DFT-r2SCAN gives Zn3SnSeTe3 (R3m) a formation energy of -0.3 eV/atom.